Simulation summary

## orthorhombic ordered Ba<sub>0.5</sub>Ca<sub>0.5</sub>Mo<sub>2</sub>O<sub>4</sub> in Amm2
DFT-r2SCAN results
average distance from Ba to its 6 nearest neighbors: 2.662 Å

## Pb2SnZnSe4 in Pm, on the lattice of Pb2SnZnS4
DFT-HSE06 results
theoretical smallest valence-to-conduction band gap at the same k-point: 1.641 eV